Computed values

| Formula | Space group | System | Method | Remark | Mean nearest-neighbour distance [angstrom] | Geometric slab thickness excluding atomic radii [angstrom] | Separation of the closest pair of atoms [angstrom] |
|---|---|---|---|---|---|---|---|
| orthorhombic TiSe (titanium(II) selenide) | Pnma | (1 0 0) facet, 16.0 Å film | GGA-PBEsol | doubtful: the cells may differ in a second way, such as a distortion that only some of them made, so their differences needn't come from the stated change | 2.530 | 15.67 | 2.493 |